Calculations on CrCmS3 (Pnma, #62) with r²SCAN yield a band centre from the valence band top (filled shells, S 3p) of -3.28 eV.

Calculations on alpha-caesium lead chloride with r2SCAN+rVV10 yield a band centre from the valence band top (filled shells, Cl 3p) of -3.05 eV.

With r2SCAN+rVV10, we obtain for BaSe4SnSr (Ama2, #40) a band centre from the valence band top (filled shells, Se 4p) of -1.40 eV.

Calculations on KCu2MoCl8 (P-1) with r2SCAN+U+rVV10 yield a band centre from the valence band top (filled shells, Cl 3p) of -3.20 eV.

Calculations on Br2Cs2I4Sn (C2/m, #12) with r2SCAN+rVV10 yield a band centre from the valence band top (filled shells, I 5p) of -1.39 eV, an electrons per atom (filled shells, Br 4p) of 5.5 and a band centre from the valence band top (filled shells, Br 4p) of -1.88 eV.

With r2SCAN+rVV10, we obtain for Bi2Cs2NaTl (Ibam, #72) a band centre from the valence band top (filled shells, Bi 6s) of -10.14 eV, an electrons per atom (filled shells, Bi 6p) of 4.1 and a band centre from the valence band top (filled shells, Bi 6p) of -1.25 eV.

With r2SCAN+rVV10, we obtain for Cl8IrK3Sn (Pmn21, #31) a band centre from the valence band top (filled shells, Ir 5d) of -2.14 eV, an electrons per atom (filled shells, Cl 3p) of 5.5 and a band centre from the valence band top (filled shells, Cl 3p) of -2.93 eV.

With r2SCAN+U, we obtain for RbKPuCl6 (Cc) a band centre from the valence band top (filled shells, Pu 5f) of -1.48 eV, an electrons per atom (filled shells, Cl 3p) of 5.4 and a band centre from the valence band top (filled shells, Cl 3p) of -1.38 eV.

Calculations on Sc2S2IBr (Pmm2) with r2SCAN+rVV10 yield a band centre from the valence band top (filled shells, Br 4p) of -2.38 eV.

With r²SCAN, we obtain for As2Li3Lu (P-3m1, #164) a band centre from the valence band top (filled shells, As 4p) of -2.68 eV.

With r2SCAN+rVV10, we obtain for CdLaNaTe3 (Cmcm, #63) a band centre from the valence band top (filled shells, Te 5s) of -10.21 eV, an electrons per atom (filled shells, Te 5p) of 4.8 and a band centre from the valence band top (filled shells, Te 5p) of -1.59 eV.

With r2SCAN+rVV10, we obtain for CsGaTe2 (C2/c, #15) a band centre from the valence band top (filled shells, Te 5s) of -10.33 eV, an electrons per atom (filled shells, Te 5p) of 4.6 and a band centre from the valence band top (filled shells, Te 5p) of -1.59 eV.

Calculations on Al2As4Ba3 (Pnma, #62) with r2SCAN+rVV10 yield a band centre from the valence band top (filled shells, As 4p) of -1.76 eV.

Calculations on MgRb2Te4Th (P2/m, #10) with r2SCAN+rVV10 yield a band centre from the valence band top (filled shells, Te 5s) of -9.80 eV, an electrons per atom (filled shells, Te 5p) of 4.9 and a band centre from the valence band top (filled shells, Te 5p) of -1.42 eV.

With r²SCAN, we obtain for TlMnAs3S6 (P31c) a band centre from the valence band top (filled shells, As 4s) of -10.74 eV, an electrons per atom (filled shells, As 4p) of 2.7, an electrons per atom (filled shells, S 3p) of 4.5 and a band centre from the valence band top (filled shells, S 3p) of -3.02 eV.

Calculations on Cu2HfSTe2 (C2/m, #12) with r²SCAN yield a band centre from the valence band top (filled shells, Te 5p) of -3.38 eV, an electrons per atom (filled shells, S 3p) of 4.7 and a band centre from the valence band top (filled shells, S 3p) of -4.50 eV.

Calculations on Pu2Rb3ScTe6 (C2/m, #12) with r2SCAN+rVV10 yield a band centre from the valence band top (filled shells, Pu 5f) of -0.79 eV, an electrons per atom (filled shells, Te 5s) of 1.7, a band centre from the valence band top (filled shells, Te 5s) of -10.36 eV, an electrons per atom (filled shells, Te 5p) of 4.7 and a band centre from the valence band top (filled shells, Te 5p) of -2.00 eV.

With r2SCAN+rVV10, we obtain for HInSe2 (Cc, #9) a band centre from the valence band top (filled shells, Se 4p) of -2.56 eV.

Calculations on Ag2CaCeCl8 (P2/m, #10) with r2SCAN+rVV10 yield a band centre from the valence band top (filled shells, Cl 3p) of -2.82 eV.

With r2SCAN+rVV10, we obtain for BeBr6GeRb2 (R3, #146) a band centre from the valence band top (filled shells, Br 4p) of -2.27 eV.

Calculations on HgI6K2Zr (R3, #146) with r2SCAN+rVV10 yield a band centre from the valence band top (filled shells, I 5p) of -2.25 eV.

Calculations on AgCaLaSe3 (P21/m, #11) with r2SCAN+rVV10 yield a band centre from the valence band top (filled shells, Se 4p) of -2.22 eV.

With r2SCAN+U+rVV10, we obtain for SnV3Br8 (R-3m) a band centre from the valence band top (filled shells, Br 4p) of -3.50 eV.

Calculations on AgSScSe2Sr (Cmcm, #63) with r²SCAN yield a band centre from the valence band top (filled shells, S 3p) of -3.07 eV.

With r2SCAN+rVV10, we obtain for BaGeTe2 (C2/c, #15) a band centre from the valence band top (filled shells, Te 5s) of -10.26 eV, an electrons per atom (filled shells, Te 5p) of 4.8 and a band centre from the valence band top (filled shells, Te 5p) of -1.66 eV.

With r²SCAN, we obtain for La6TiGe2S14 (P3) a band centre from the valence band top (filled shells, Ge 4s) of -11.38 eV, an electrons per atom (filled shells, Ge 4p) of 2.1, an electrons per atom (filled shells, S 3p) of 4.6 and a band centre from the valence band top (filled shells, S 3p) of -3.56 eV.

With r2SCAN+rVV10, we obtain for Pt2Se6Sn (C2/m, #12) a band centre from the valence band top (filled shells, Se 4p) of -3.17 eV.

Calculations on BiBr8Cd2Cs (C2/m, #12) with r2SCAN+rVV10 yield a band centre from the valence band top (filled shells, Cd 4d) of -7.42 eV, an electrons per atom (filled shells, Br 4p) of 5.5 and a band centre from the valence band top (filled shells, Br 4p) of -1.56 eV.

Calculations on Cu2GeS3 (copper germanium sulphide) (Fdd2, #43) with r²SCAN yield a band centre from the valence band top (filled shells, S 3p) of -4.69 eV.

Calculations on BaSnTe2 (P4/mmm) with r2SCAN+rVV10 yield a band centre from the valence band top (filled shells, Te 5s) of -10.21 eV, an electrons per atom (filled shells, Te 5p) of 4.9 and a band centre from the valence band top (filled shells, Te 5p) of -1.67 eV.

Calculations on Ga2HgSe2 (R-3m, #166) with r2SCAN+rVV10 yield a band centre from the valence band top (filled shells, Se 4p) of -3.28 eV.

Calculations on AgFrTe3Th (Cmcm, #63) with r2SCAN+rVV10 yield a band centre from the valence band top (filled shells, Te 5s) of -10.35 eV, an electrons per atom (filled shells, Te 5p) of 4.6 and a band centre from the valence band top (filled shells, Te 5p) of -1.76 eV.